Calculated properties

compound  symmetry  case  theory  work function [eV]
LaCo2Al9  P6/mmm  (10-11) surface, no spin  GGA-PBEsol  3.8
MnFe<sub>3</sub>Ga (011)  P2<sub>1</sub>/m  -  r²SCAN  4.0
monoclinic IrBi2 (11-1) surface  No. 14  -  r²SCAN  4.0
Zr<sub>6</sub>As<sub>5</sub>N<sub>2</sub>H<sub>2</sub> (0001)  R-3m  -  r2SCAN+D4  2.0
NaIr4GaAl2Ge  P4/nmm  (001) surface  r2SCAN+rVV10  2.7
Hf3TaWSi3N  P-31m  (0001) surface  r²SCAN  3.6
CoPdPt  P-3m1  (0001) surface  r²SCAN  5.0
Pt<sub>3</sub>Te<sub>8</sub> (10-10)  R-3  -  RPBE  4.5
CsSc3Th2Se6  R-3m  (0001) surface  r²SCAN  1.9
MgIn<sub>3</sub>As<sub>3</sub>Te (001)  C2/m  -  GGA-PBEsol  6.3
Cd2Zn  P-3m1  (01-11) surface  r2SCAN+rVV10  4.1
ThCoSi<sub>3</sub> (110)  I4mm  ISPIN = 1  r²SCAN  4.0
Mg<sub>17</sub>Ga<sub>12</sub> (110)  I-43m  -  r²SCAN  3.7
Zr<sub>2</sub>Re<sub>3</sub>Os (10-14)  R-3  -  r²SCAN  4.3
Zr<sub>3</sub>WC<sub>4</sub> (021)  Cmmm  -  r²SCAN  3.3
NaCaPt<sub>6</sub>Cu<sub>2</sub>B<sub>2</sub> (10-11)  P6/mmm  -  r²SCAN  4.5